Formula  Space group  Method  Remark  Top optical phonon [cm-1]
Ta2Mo  Fmmm  PET-OMAD-S (machine-learned potential)  without LO-TO splitting  194